First-principles data

(101)-oriented alpha-cristobalite SiO$_2$ with 4.9 Q3 Si-OH surface sites per nm², band of the bend of OH bonded to In and Si (one mode per cell) at the reacting site after the step In-O-H* + HfCl4 → In-O-HfCl3* + HCl (earlier: InMe3 binds at O-H and loses Me as CH4, then H2O replaces the grafted group's Me with OH, releasing CH4 (twice)), cell area 1.6 nm² by PBEsol (remark: not checked against measurements; another conformer than in r2SCAN+rVV10; the product may have lower forms) → infrared intensity (per cell, field normal to the surface) 47 km/mol